Computed values

δ′-Ti2N (space group No. 141), under biaxial strain of +2% in the (001) plane
functional: GGA-PBEsol
density of states within about 0.2 eV of the Fermi level: 0.465 states/eV per atom
energy relative to the unstrained cell: 14.01 meV/atom
mean in-plane stress, positive in tension: 8.648 GPa

ZrPd2P2 (space group P-3m1)
functional: LAK
density of states within about 0.2 eV of the Fermi level: 0.658 states/eV per atom

Bi2Te5 (space group C2/m)
functional: LDA
density of states within about 0.2 eV of the Fermi level: 0.251 states/eV per atom

CoPdNi4 (space group No. 156), [11-20] axis strained uniaxially by -1.2%
functional: SCAN+rVV10
density of states within about 0.2 eV of the Fermi level: 0.867 states/eV per atom
spin polarisation near the Fermi level: -64.42 %
largest spin moment on one atom: 1.979 μB